Computed values

CaLaPd5Sn2 (P4/mmm) by r2SCAN → 3d-projected local density of states at the Fermi level per eV per calcium atom 0.39, 5d-projected local density of states at the Fermi level per eV per lanthanum atom 0.31, 4f-projected local density of states at the Fermi level per eV per lanthanum atom 0.044, 4d-projected local density of states at the Fermi level per eV per palladium atom 0.16, 5s-projected local density of states at the Fermi level per eV per tin atom 0.037, 5p-projected local density of states at the Fermi level per eV per tin atom 0.57
Ta11Ga4 (P2/m) by r2SCAN → 5d-projected local density of states at the Fermi level per eV per tantalum atom 0.68, 4s-projected local density of states at the Fermi level per eV per gallium atom 0.020, 4p-projected local density of states at the Fermi level per eV per gallium atom 0.10
Mg2Sn9O13 (C2/m) by r2SCAN → 5s-projected local density of states at the Fermi level per eV per tin atom 0.025, 5p-projected local density of states at the Fermi level per eV per tin atom 0.072, 2p-projected local density of states at the Fermi level per eV per oxygen atom 0.012
La3GeC (Pmc2_1) by r2SCAN → 5d-projected local density of states at the Fermi level per eV per lanthanum atom 0.91, 4f-projected local density of states at the Fermi level per eV per lanthanum atom 0.079, 4s-projected local density of states at the Fermi level per eV per germanium atom 0.015, 4p-projected local density of states at the Fermi level per eV per germanium atom 0.14, 2p-projected local density of states at the Fermi level per eV per carbon atom 0.13
CoFe3La2 (R-3m) by r2SCAN → 5d-projected local density of states at the Fermi level per eV per lanthanum atom 0.52, 4f-projected local density of states at the Fermi level per eV per lanthanum atom 0.096, 3d-projected local density of states at the Fermi level per eV per cobalt atom 0.50, 3d-projected local density of states at the Fermi level per eV per iron atom 0.88
Co3Hf2Sc (P-3m1) by r2SCAN → 3d-projected local density of states at the Fermi level per eV per scandium atom 0.29, 5d-projected local density of states at the Fermi level per eV per hafnium atom 0.46, 3d-projected local density of states at the Fermi level per eV per cobalt atom 0.17
Au7Cu5La (Imm2) by r2SCAN → 5d-projected local density of states at the Fermi level per eV per lanthanum atom 0.55, 4f-projected local density of states at the Fermi level per eV per lanthanum atom 0.075, 3d-projected local density of states at the Fermi level per eV per copper atom 0.11, 5d-projected local density of states at the Fermi level per eV per gold atom 0.069
Al6Cu5Ni (Cmmm) by r2SCAN → 3d-projected local density of states at the Fermi level per eV per nickel atom 0.19, 3d-projected local density of states at the Fermi level per eV per copper atom 0.041, 3p-projected local density of states at the Fermi level per eV per aluminum atom 0.13
Pd5ZnAl6 (P2/m) by r2SCAN → 4d-projected local density of states at the Fermi level per eV per palladium atom 0.16, 3d-projected local density of states at the Fermi level per eV per zinc atom 0.010, 3p-projected local density of states at the Fermi level per eV per aluminum atom 0.26
ZnIr2Ti3 (P4/mmm) by r2SCAN → 3d-projected local density of states at the Fermi level per eV per titanium atom 1.11, 5d-projected local density of states at the Fermi level per eV per iridium atom 0.69, 3d-projected local density of states at the Fermi level per eV per zinc atom 0.017
VMn3Pd12 (P4/mmm) by r2SCAN → 3d-projected local density of states at the Fermi level per eV per vanadium atom 1.86, 3d-projected local density of states at the Fermi level per eV per manganese atom 0.17, 4d-projected local density of states at the Fermi level per eV per palladium atom 0.70
Ga3CuCa3 (C2/m) by r2SCAN → 3d-projected local density of states at the Fermi level per eV per calcium atom 0.49, 3d-projected local density of states at the Fermi level per eV per copper atom 0.12, 4s-projected local density of states at the Fermi level per eV per gallium atom 0.034, 4p-projected local density of states at the Fermi level per eV per gallium atom 0.82
Sc3Ni2CuZn3 (P-62m) by r2SCAN → 3d-projected local density of states at the Fermi level per eV per scandium atom 1.04, 3d-projected local density of states at the Fermi level per eV per nickel atom 0.38, 3d-projected local density of states at the Fermi level per eV per copper atom 0.095, 3d-projected local density of states at the Fermi level per eV per zinc atom 0.011
AlFe4Ta (F-43m) by r2SCAN → 5d-projected local density of states at the Fermi level per eV per tantalum atom 0.32, 3d-projected local density of states at the Fermi level per eV per iron atom 0.55, 3p-projected local density of states at the Fermi level per eV per aluminum atom 0.21
Sr2LaSb2 (P-3m1) by r2SCAN+rVV10 → 5d-projected local density of states at the Fermi level per eV per lanthanum atom 0.98, 4f-projected local density of states at the Fermi level per eV per lanthanum atom 0.072, 4d-projected local density of states at the Fermi level per eV per strontium atom 0.45, 5s-projected local density of states at the Fermi level per eV per antimony atom 0.005, 5p-projected local density of states at the Fermi level per eV per antimony atom 0.045
Hf5C4N (Immm) by r2SCAN → 5d-projected local density of states at the Fermi level per eV per hafnium atom 0.17, 2p-projected local density of states at the Fermi level per eV per carbon atom 0.12, 2p-projected local density of states at the Fermi level per eV per nitrogen atom 0.069